We ran r²SCAN on Al5Ru6W (space group Cmmm) and found that its computed bandgap is 0.0 eV. When CuMoSe4 (space group P1) (P1 order with 67% unlike pairs) is calculated with HSE06, the computed bandgap is 0.0 eV.